Calculations on ordered Mg₀.₈Zn₀.₂Se (space group R3m, no. 160) with r2SCAN+rVV10 yield a net moment of 0.00 μB/atom.
With r2SCAN, we obtain for KPd₂ (space group P6₃/mmc, no. 194) a net moment of 0.00 μB/atom.
With r2SCAN+rVV10, we obtain for Ba₂Pt₃ (space group Cmce, no. 64) a net moment of 0.00 μB/atom.
With r2SCAN, we obtain for NaMoO₂ (space group R3̄m, no. 166) a net moment of 0.00 μB/atom.
Calculations on BaAl₂Si₂O₈ (space group P4₂22, no. 93) with PBEsol yield a net moment of 0.00 μB/atom.
Calculations on Au₇Hg (space group R3̄m, no. 166) with r2SCAN yield a net moment of 0.00 μB/atom.
Calculations on NaB₄C₂N₃ (space group C2/c, no. 15) with r2SCAN yield a net moment of 0.00 μB/atom.
With r2SCAN, we obtain for CsRh₃O₆ (space group C2/m, no. 12) (remark: the magnetic order is undecided) a net moment of 0.06 μB/atom.
With HSE06, we obtain for ilmenite-type LiNbO₃ (space group R3̄, no. 148) a net moment of 0.00 μB/atom.
With r2SCAN+D4, we obtain for PtBi2 (space group P31m) a net moment of 0.00 μB/atom.
Calculations on CuV2O5 (space group Pnma) with r2SCAN yield a net moment of 0.00 μB/atom.
Calculations on NaSr₄SiS₄ (space group Pban, no. 50) with r2SCAN yield a net moment of 0.00 μB/atom.